{"compound": "GeSn2C3", "space_group": "P3m1", "system": "at 6 GPa", "method": "rev-vdW-DF2", "(V − V_0)/V_0 [%]": -6.766}